First-principles data

Crystal  Space group  Functional  Interband ε2 (3 eV)  Interband ε2 (5 eV)
SrCa5Mg3  P63/mcm  r2SCAN meta-GGA  3.3  3.1